At the r²SCAN level, neutral V_P in Ga5P2As3 (Cm) (30-atom supercell, referenced to the pure elements) shows an E_f of 3.8 eV.
At the PET-MAD-S 1.6 (machine-learned potential) level, a neutral P vacancy (site 4 of 4) in Ga5P4As (Cm) (30-atom cell, from the pure elements) shows an E_f of 3.6 eV.
According to PBEsol, neutral V_Li (site 1 of 2) in hexagonal LiO (P63/mmc) (32-atom cell, Li-rich growth conditions) has an E_f of 3.5 eV.
At the MACE-MPA-0 (machine-learned potential) level, neutral V_Mg (site 2 of 3) in Zn4CdMg3O8 (Pm) (32-atom supercell, referenced to the pure elements) shows an E_f of 6.6 eV.